When the reaction ZrCp(NMe2)3 → Zr(C5H5)(NMe2)2* + NMe2* (dissociative adsorption) on bare Ge(100), with buckled dimers (p(2×2)) (cell cross-section 1.28 nm² parallel to the surface) is calculated with rev-vdW-DF2//r2SCAN+rVV10 (remark: r2SCAN+rVV10 missed its lab check on barriers; a higher saddle may lie on the way; the saddle covers only a later part of the step), the activation energy from the start of the reaction path is 0.04 eV, the apparent barrier referenced to separated reactants is -1.38 eV and the energetic span δE, max(Ej − Ei) with state j after state i is 0.04 eV.
We ran ωB97X-D3(BJ) on gaseous Re(HCOO)F5 and found that its electric dipole moment is 4.72 D.